BaSb2Te4 (space group I-42d), (100) surface / r2SCAN meta-GGA / valence band maximum below the vacuum level 4.8 eV
SnNb2Se4 (space group No. 164) / HSE06 hybrid DFT / calculated E_gap 0.0 eV
rutile CrO2 (space group P42/mnm) / r2SCAN meta-GGA / calculated E_gap 0.0 eV
CuNbO4 (space group P2/c) / r2SCAN meta-GGA / average volume per atom 11 Å^3/atom
bismuth indate (BiInO3) (space group No. 62) / HSE06 hybrid DFT / calculated E_gap 3.7 eV
MnFePd2 (space group No. 123) / r2SCAN meta-GGA / density 9.32 g/cm3 / formation energy ΔEcp relative to the most competing phases 91 meV/atom / cohesive energy Ec 4.28 eV per atom / electronic density of states at the Fermi level N(EF) 0.57 per eV per atom
W2MoO7 (space group No. 1) / r2SCAN meta-GGA / maximum on-site magnetic moment 0.53 μB / magnetic polarization J 0.00 T / Fermi-level spin polarization magnitude 0.00 %
Fe4Ga2O9 (space group No. 165) / HSE06 hybrid DFT / calculated E_gap 3.3 eV